crystal; system; theory; remark; core-level Hf 4f7/2 binding energy (from the vacuum level of the adsorbate-free surface, calibrated to one measured line) [eV]
monoclinic HfO2(-111) hydroxylated to 2.3 bridged and 2.3 terminal OH groups/nm²; "surface Hf atom (bonded to 6 O, and to Cl of the adsorbate; 1.9 Å below the adsorbate-free surface's top heavy atom; one of 2 alike) beside intact adsorbed PCl3, adsorbed at an areal density of 0.76/nm²"; PBEsol ΔSCF on r2SCAN+rVV10 geometries; "its lab check passed, but had no case like this; its calibration, in a metal, may not carry over; at best metastable, as a reacted form is lower; less sure for a transition metal in a compound"; 21.12